We ran PBEsol+D3(BJ) on Bi4AsTe3SeBr (space group Cm) and found that its formation energy is -0.27 eV atom⁻¹.